DFT results

DFT (r2SCAN) gives Mo1 Tc1 Zn1 [I4mm, tetragonal] a magnetic moment of 0.00 μB/atom.

DFT (r2SCAN) predicts that La1 Rh4 Si6 [P-6m2, hexagonal] has a ΔHf of -0.71 eV per atom.

Experimentally, Cu1 K1 O1 (KAgO type, I-4m2) has a density of 3.27 g/cm³ (directly measured density). DFT (r2SCAN) predicts that Cu1 K1 O1 [I4/mmm, tetragonal] has a ρ_calc of 3.36 g/cm3, a formation energy ΔEcp relative to the most competing phases of -60 meV/atom and a cohesive energy Ec of 3.62 eV per atom.

DFT (r2SCAN) predicts that Nb1 O4 Sr2 [P4/mmm, tetragonal] has a ρ_calc of 5.34 g/cm3, a formation energy ΔEcp relative to the most competing phases of 41 meV/atom, a cohesive energy Ec of 6.09 eV per atom and a density of states at the Fermi level of 0.17 per eV per atom.

hybrid DFT (HSE06) gives K1 Mn2 Sb1 Se1 [C2/m, monoclinic] a theoretical smallest direct gap of 1.60 eV.

r2SCAN, of the electrons alone, at long wavelengths gives Li1 Se2 Tl1 [I-4m2, tetragonal] a refractive index anisotropy (Δn) of 0.205 and a refr. index of 2.900.

hybrid DFT (HSE06) predicts that Ba1 Ge1 Mg1 [P4/nmm, tetragonal] has a theoretical bandgap energy of 0.00 eV.

hybrid DFT (HSE06) gives cubic double perovskite Cs2NaBiF6 a theoretical bandgap energy of 6.44 eV.

PBEsol with the coupling to phonons predicts that Au2 Sb1 Tl1 [P-6m2, hexagonal] has a linear specific heat coefficient of 5.42 mJ/(mol K²).

r2SCAN+rVV10 predicts that Ca2 Ir1 N2 Ni1 [P4_2/mnm, tetragonal] has a ρ_calc of 6.45 g/cm3, a cohesive energy Ec of 5.22 eV per atom and a density of states at the Fermi level of 0.38 per eV per atom.

r2SCAN+rVV10, from the Fermi surface predicts that NiAs-type NiBi [P63/mmc] has a mean plasma frequency of 6.44 eV.

DFT (r2SCAN) predicts that MgP2O6 [C2] has an integrated molar absorption coefficient of the strongest IR line of 1363 km/mol per formula unit, a volume-normalized sum of all IR mode intensities of 51.17 km/mol per Å³, a strength of the most intense infrared absorption line normalised to the summed strength of all lines of 22 % and a maximum phonon frequency ω_max at the Gamma point (no NAC) of 1271 cm⁻¹.

linear response in r2SCAN predicts that Al2 Sr1 Zn2 [I4/mmm, tetragonal] has a λep of 0.34.

DD-r2SCANH with spin-orbit coupling gives Ba1 O8 Pb1 W2 [I-4m2, tetragonal] a DD-r2SCANH minimum direct gap minus fundamental gap of 0.10 eV.

r2SCAN+rVV10 gives Nb1 Sc1 Te2 [P-6m2, hexagonal] a magnetic moment of 0.00 μB/atom.

r2SCAN+rVV10 predicts that Rb1 Sb2 Te4 Tl1 [R-3m, rhombohedral] (remark: without LO-TO splitting) has a maximum zone-center phonon frequency (no LO-TO splitting) of 162 cm⁻¹.